ωB97M-V without VV10//ωB97X-D3(BJ) gives gaseous Ti(C5Me5) (name: (pentamethylcyclopentadienyl)titanium) (remark: not checked against measurements; a ground state's spin is unsure) a mean static electronic polarizability of 30.3 Å³.